Within r2SCAN meta-GGA, an O atom (bonded to 2 Ga and 1 Zn; 3.28 Å from the defect) at an O vacancy holding one H (charge +1; as H on metal; the missing O was bonded to 1 In, 1 Ga and 1 Zn; nearest metals Zn at 2.0 Å, Ga at 2.0 Å, In at 2.5 Å, Ga at 2.7 Å and Ga at 3.1 Å) in amorphous InGaZnO4 (remark: not checked against measurements; a learned potential made the glass; without the cell's charged background, about 0.2 eV higher per unit of positive charge; with the core hole its sign may differ) is found to have an initial-state O 1s binding-energy shift (relative to its element's mean in the defect-free film) of 0.37 eV and an initial-state O 1s binding-energy shift (relative to the same atom without the defect) of 0.09 eV.